Calculated properties

When NaRb₂NF₆ (Fm-3m) is calculated with r²SCAN (remark: doubtful), the hole mass (harmonic mean over directions) is 6.781 m_e. We ran r²SCAN on LaNaK₂F₆ (I4/m) (+0.75% equibiaxial strain in (001)) (remark: doubtful) and found that its hole mass (harmonic mean over directions) is 4.143 m_e. When ordered In₀.₂₅Al₀.₇₅Se (P6₃mc) is calculated with PBEsol+D3(BJ), the hole mass (harmonic mean over directions) is 0.354 m_e. When Pb₂KRbP₂ (P3m1) (cell parameters taken from RbKPb₂As₂) is calculated with r²SCAN, the hole mass (harmonic mean over directions) is 0.529 m_e. When Ga₃Al₃S₆TeSe₂ (Cm) (under biaxial strain of +3% in the (001) plane, other dimensions fixed) is calculated with LDA, the hole mass (harmonic mean over directions) is 0.811 m_e. We ran r2SCAN+D3(BJ) on H₆SeSBr₂ (R3m) (+0.5% equibiaxial strain in (0001)) (remark: doubtful: it relaxed to a cell whose proportions differ from the given one's by over 8%) and found that its hole mass (harmonic mean over directions) is 0.835 m_e, its energy relative to the unstrained cell is 0.067 meV/atom and its mean in-plane stress, positive in tension is 0.175 GPa. When AuAg₂RbSe₂ (C2/m) is calculated with GGA-PBEsol, the hole mass (harmonic mean over directions) is 0.456 m_e. When BiTiBaNaO₆ (F-43m) (+0.5% equibiaxial strain in (001)) is calculated with r²SCAN (remark: doubtful), the hole mass (harmonic mean over directions) is 1.341 m_e. When C₄Si (R3m) (-1.2% uniaxial strain parallel to [0001]) is calculated with GFN1-xTB (tight binding), the hole mass (harmonic mean over directions) is 0.955 m_e. When CdPbF₄ (P4/mmm) (external pressure of 15 GPa) is calculated with GGA-PBEsol, the hole mass (harmonic mean over directions) is 2.049 m_e. We ran TASK on Li2TeI6 (R-3) and found that its hole mass (harmonic mean over directions) is 1.703 m_e. We ran LDA on Pb4Zn2Se3Te3 (C2/m) (remark: doubtful) and found that its hole mass (harmonic mean over directions) is 0.227 m_e. We ran AK13 on InCuSrS₃ (Cmcm) and found that its hole mass (harmonic mean over directions) is 2.481 m_e. We ran GGA-PBEsol on 8H-ZnS (P63mc) (-2.4% biaxial strain in the (11-20) plane) and found that its hole mass (harmonic mean over directions) is 0.395 m_e, its energy relative to the unstrained cell is 9.856 meV/atom and its mean in-plane stress, positive in tension is -3.263 GPa. Experiment gives unstrained ZnS (phase not stated) a hole mass of 0.58 m_e. When Pb7SSe5Te (R3m) is calculated with GGA-PBEsol (remark: doubtful: the gap is so narrow that the bands may be inverted), the hole mass (harmonic mean over directions) is 0.099 m_e. When YAP (AlYO₃) (+0.5% equibiaxial strain in (001)) is calculated with r²SCAN, the hole mass (harmonic mean over directions) is 1.194 m_e, the energy relative to the unstrained cell is 0.502 meV/atom and the mean in-plane stress, positive in tension is 1.856 GPa.